Calculated properties

formula & system & method & remark & result \\
\hline
Zn adatom on free-standing graphene with a divacancy having 4 edge C atoms substituted by O & TS for passing through the sheet & r2SCAN+rVV10 & - & atom-to-midplane distance of the sheet 0.34 angstrom; Bader partial charge of zinc 1.32 e; r_min(Zn–O) 1.93 angstrom; E_def of the sheet 0.80 eV \\
one Mo atom on free-standing pristine monolayer 1T-PtSe2 & where it lands & r2SCAN+rVV10 & this method missed its lab check & atom-to-midplane distance of the sheet 2.91 angstrom \\
one Mn atom on free-standing graphene with a six-atom hole (one ring) whose 6 rim atoms are replaced by O & at the transition state for passing through & r2SCAN+rVV10 & - & atom-to-midplane distance of the sheet 1.61 angstrom; Bader partial charge of manganese 0.73 e; Hirshfeld magnetic moment of Mn 5.36 μ_B; total magnetisation 5 μ_B; r_min(Mn–O) 2.12 angstrom; r_min(Mn–C) 2.16 angstrom \\
Hf single atom + V_Se(top) + V_Se(bottom), nearest pair, in free-standing 1T-PtSe₂ monolayer & TS for passing through the sheet & r2SCAN+rVV10 & - & atom-to-midplane distance of the sheet 0.31 angstrom; Bader partial charge of hafnium 1.91 e; Hirshfeld magnetic moment of Hf 0.13 μ_B; total magnetisation 2 μ_B; r_min(Hf–Pt) 2.43 angstrom; r_min(Hf–Se) 2.57 angstrom \\
single In adatom on a free-standing h-BN monolayer containing a divacancy & at its adsorption site & r2SCAN+rVV10 & this method missed its lab check & atom-to-midplane distance of the sheet 1.25 angstrom \\
one Cr atom on free-standing monolayer h-BN with a single B vacancy, at 2% biaxial tension & at the transition state for passing through & r2SCAN+rVV10 & - & atom-to-midplane distance of the sheet 0.01 angstrom; Bader partial charge of chromium 1.47 e; Hirshfeld magnetic moment of Cr 2.75 μ_B; total magnetisation 3 μ_B; r_min(Cr–N) 1.77 angstrom; E_def of the sheet 0.52 eV \\
one Re atom on substrate-free monolayer 1H-TaS₂ with one vacant Ta site & at its adsorption site & rev-vdW-DF2 & the same calculation in r2SCAN+rVV10 missed its lab check & atom-to-midplane distance of the sheet 2.05 angstrom \\
one vanadium atom on an unsupported, defect-free monolayer of InSe & at its adsorption site & r2SCAN+rVV10 & this method missed its lab check & atom-to-midplane distance of the sheet 4.16 angstrom \\
one V adatom on free-standing monolayer 1H-MoS₂ carrying a columnar O double substitution of S & TS for passing through the sheet & r2SCAN+rVV10 & - & atom-to-midplane distance of the sheet 0.08 angstrom; Bader partial charge of vanadium 1.23 e; Hirshfeld magnetic moment of V 0.31 μ_B; total magnetisation 1 μ_B; r_min(V–O) 1.93 angstrom; r_min(V–Mo) 2.03 angstrom \\
one Ir atom on a free-standing pristine TiS₂ monolayer with the octahedral 1T structure & TS for passing through the sheet & r2SCAN+rVV10 & - & atom-to-midplane distance of the sheet 0.31 angstrom; Bader partial charge of iridium -0.08 e; Hirshfeld magnetic moment of Ir 0.12 μ_B; total magnetisation 0.97 μ_B; r_min(Ir–S) 2.33 angstrom; r_min(Ir–Ti) 2.35 angstrom \\
Hf adatom on suspended single-layer 1H-MoS₂ with a single Nb_Mo substitution & at its adsorption site & r2SCAN+rVV10 & this method missed its lab check & atom-to-midplane distance of the sheet 3.23 angstrom \\
Pt single atom + V_S(top) + V_S(bottom), nearest pair, in free-standing 1T-HfS₂ monolayer & TS for passing through the sheet & r2SCAN+rVV10 & - & atom-to-midplane distance of the sheet 0.16 angstrom; Bader partial charge of platinum -1.06 e; Hirshfeld magnetic moment of Pt 0.00 μ_B; total magnetisation 0 μ_B; r_min(Pt–Hf) 2.48 angstrom; E_def of the sheet 0.69 eV \\